According to DFT-r2SCAN, KTb2CuS4 in Cmcm has an effective longitudinal optical phonon frequency of 32 meV. At the DFT-r2SCAN level, LaGaOSe2 in Pca2_1 shows an effective longitudinal optical phonon frequency of 35 meV. At the r²SCAN+rVV10 and r²SCAN level, GaS in R3m shows an effective longitudinal optical phonon frequency of 43 meV. According to r²SCAN+rVV10 and r²SCAN, ZnInAlTe4 in I-4 has an effective longitudinal optical phonon frequency of 24 meV. At the DFT-r2SCAN level, Y3Sc2Al3O12 garnet shows an effective longitudinal optical phonon frequency of 73 meV. At the DFT-r2SCAN level, Y2ZrO5 in Pnma shows an effective longitudinal optical phonon frequency of 76 meV. According to DFT-r2SCAN, Sr2ZnUO6 in P21/c has an effective longitudinal optical phonon frequency of 56 meV. According to DFT-r2SCAN, Ti3Ni4Bi2Sb2 in I-42m has an effective longitudinal optical phonon frequency of 34 meV. At the DFT-r2SCAN level, BiCuZrS4 in Imma shows an effective longitudinal optical phonon frequency of 30 meV. At the r²SCAN+rVV10 and r²SCAN level, PrIn2Cl5 in Pnma shows an effective longitudinal optical phonon frequency of 20 meV. At the DFT-r2SCAN level, BeSnAsP in Cc shows an effective longitudinal optical phonon frequency of 36 meV. According to DFT-r2SCAN, Cu2SiS3 in Cmc2_1 has an effective longitudinal optical phonon frequency of 51 meV.